Calculated properties

crystal & theory & remark & work of separation to the crystal's plain, relaxed faces [J/m²] & work of cleaving the perfect crystal on the boundary's planes [J/m²] \\
\hline
(031)-oriented twin boundary within monoclinic HfO$_2$ & r2SCAN & not checked against measurements & 2.11 & 3.76 \\